ordered Hf₀.₇₅Zr₀.₂₅O₂ (I4̄2m) / r²SCAN / ΔE_f -3.7 eV atom⁻¹
GeSi₄O₂S₄ (I4̄m2) / QSGW / computed VBM–CBM gap 4.5 eV
TiNb₆Al (R3̄m) / PBEsol / bulk modulus B 167 GPa
TlHg₃Cd₃GeAs₃Se₁₂ (R3), (101̄1) surface plane / r²SCAN+rVV10 (remark: may be polar) / surface energy per unit area 0.5 J/m2
Ag₂HgSnTe₃S (Cm) / HSE06 / computed smallest direct gap 0.56 eV
ScMg₄Ag₃In₂ (P4/mmm) / r²SCAN / theoretical density 5.86 g/cm³ / decomposition energy (negative if stable) 39 meV/atom / energy of cohesion 2.69 eV atom⁻¹ / density of states at the Fermi level 0.33 per eV per atom
MgCd₂As₂ (I4₁/acd), temperature: 300 / Boltzmann equation in r²SCAN+rVV10 / BTE-calculated mean phonon thermal conductivity κ_ph at 300 K using the r²SCAN functional 0.81 W m⁻¹ K⁻¹ / r2SCAN BTE phonon thermal conductivity κ_ph in the direction of poorest heat conduction at 300 K 0.70 W m⁻¹ K⁻¹ / ratio of κ_L in the most conductive direction to that in the least conductive at 300 K (Boltzmann transport, r²SCAN) 1.24 / mean relative phonon linewidth at 300 K (dispersion-corrected r2SCAN) 3.6 % / proportion of κ_lat due to interband phonon tunnelling at 300 K (r2SCAN with vdW interactions) 32 %
YScTe₃Se (P1̄) / HSE06 / computed VBM–CBM gap 1.0 eV
Zr₂BP (P6₃/mmc) / PBEsol / volume 16 Å³/atom
BeZrO3 (R-3c) / HSE06 / ΔE_f -3.2 eV atom⁻¹
K2V4O10(TeO3) (P1) / HSE06, on the structure from HSEsol, of the electrons alone, at long wavelengths / index of refraction calculated with HSE06 1.762 / Δn (HSE06) 0.393
8H-SiC / DD-RSH-CAM / computed VBM–CBM gap 2.9 eV; vs expt.: band gap 2.86 eV (8H, indirect, exciton gap)
DyAuAl (Pnma) / r²SCAN / electrical resistivity due to phonon scattering at 300 K in the direction of highest conductivity, calculated with r²SCAN 27.50 μΩ-cm / resistivity anisotropy ρ_max/ρ_min (r2SCAN) 2.59 / phonon-limited electrical resistivity at 77 K from the Ziman formula 8.27 μΩ-cm / temperature coefficient of resistivity (TCR) due to electron-phonon scattering at 300 K, calculated with r2SCAN 0.354 % per K / r2SCAN Drude scattering time τ at 300 K 8.7 fs / intraband plasma energy at the r2SCAN level 3.57 eV
sulvanite-type Cu₃TaTe₄, temperature: 900, bands: hse06, carriers: electrons, doping: 19 / strained cells' levels (r²SCAN, without spin-orbit coupling) / CBM deformation potential E_def 2.0 eV
MgCo₂O₄ (Fd3̄m), temperature: 300 / Boltzmann equation in r²SCAN+U / average κ_lat (r2SCAN+U, 300 K) 68.6 W m⁻¹ K⁻¹ / κ_lat along the lowest-conductivity axis (T = 300 K, BTE, r²SCAN+U) 68.57 W m⁻¹ K⁻¹ / lattice thermal conductivity anisotropy κ_max/κ_min at 300 K (r2SCAN+U, BTE) 1.00 / average phonon linewidth-to-frequency ratio at 300 K from the Boltzmann transport equation with r2SCAN+U 0.40 % / relative contribution of phonon coherences to the lattice thermal conductivity at 300 K (BTE, r2SCAN+U) 2.00 %
Ni₆O₇ (P1̄) / r²SCAN+U / largest site-resolved magnetic moment 1.66 μ_B / saturation magnetisation μ_0M_s 0.00 T / energy gain of the FM state over the most stable alternative spin configuration -53 meV per magnetic atom
Al₂H (P4₂/mnm) / r²SCAN / net spin moment 0.0 μB per atom
HfTa2Sb (P42/mmc) / r²SCAN+rVV10 / net spin moment 0.0 μB per atom
CrCoB₈ (P2/m) / r²SCAN / theoretical density 4.51 g/cm³ / decomposition energy (negative if stable) 33 meV/atom / energy of cohesion 5.93 eV atom⁻¹ / density of states at the Fermi level 0.14 per eV per atom
Ti₂NbAlC₂ (P6₃/mmc) / linear response in r²SCAN / e-ph coupling parameter λ from the r²SCAN meta-GGA 0.29
Pd3TiO8 (Pm), temperature: 300 / Boltzmann equation in r²SCAN / BTE-calculated mean phonon thermal conductivity κ_ph at 300 K using the r²SCAN functional 14.41 W m⁻¹ K⁻¹ / lowest directional κ_L at 300 K (r2SCAN) 2.33 W m⁻¹ K⁻¹ / maximum-to-minimum directional phonon thermal conductivity ratio at 300 K from the r²SCAN functional 13.1 / mean relative phonon linewidth at 300 K (r2SCAN) 2.5 % / relative coherence contribution to the lattice thermal conductivity at 300 K (BTE, r2SCAN) 4.68 %
RbSnGe₂As₃ (Pnma) / r²SCAN / bulk modulus B 17 GPa
ZrV3O8 (Pc), temperature: 300, mass of: Zr, mass: 178.5 / Boltzmann equation in r²SCAN+U, with Zr's mass set to 178.5 (remark: without scattering by spins) / r2SCAN+U phonon thermal conductivity in the b direction at 300 K from the Boltzmann transport equation with one element's atomic mass changed 3.53 W m⁻¹ K⁻¹ / phonon thermal conductivity in the c direction at 300 K from the BTE with r2SCAN+U force constants and an artificial mass for one element 4.67 W m⁻¹ K⁻¹
CoFe₃Al₈N₁₂ (P3m1) / r²SCAN / elastic shear modulus 98 GPa / Young modulus 251 GPa
ZnBe₄Te₅ (I4̄) / r²SCAN / bulk modulus B 57 GPa
CaYbSe2 (R-3m) / HSE06 / volume 26 Å³/atom
CrTaO4 (P2/c) / PBEsol+U / static dielectric constant ε_0 21; vs expt.: CrTaO4 (P42/mnm): static permittivity 9.7 (ceramic, at 4 GHz)
Rb3ReO5 (P21/c), (10-1) surface / r²SCAN / surface energy per unit area 0.2 J/m2
HfTa₃V₆Si₂ (P3m1) / PBEsol / elastic shear modulus 66 GPa / Young modulus 178 GPa
ZnPt3O7 (R-3) / HSE06 / computed smallest direct gap 3.26 eV / theoretical density 9.49 g/cm³ / decomposition energy (negative if stable) 30 meV/atom
MgS (F4̄3m), temperature: 300, grain: 20 / Boltzmann equation in PET-MAD, on a structure that the potential relaxed and DFT didn't / mean phonon thermal conductivity κ_ph at 300 K and 20 nm grain size from the Boltzmann transport equation with a machine-learned interatomic potential 10.73 W m⁻¹ K⁻¹
Zn3Mn5O8 (P1) / r²SCAN+U / theoretical density 4.87 g/cm³ / decomposition energy (negative if stable) 12 meV/atom